{"compound": "triclinic Sr3Ag3Zn7Ga", "space_group": "No. 1", "system": "close pair", "method": "r²SCAN+SOC", "N(E) within ~0.4 eV of E_F [states/eV per atom]": 0.410}